Task: estimate the LAK on r2SCAN geometries result for an In atom (bonded to 5 O at 2.09 to 2.22 Å) in InGaZnO4 in the amorphous phase (quenched structure 5, no defects) (remark: such values missed their lab check, which had only other elements; a learned potential made the glass).
Answer: ¹¹⁵In NQCC (C_Q) 270 MHz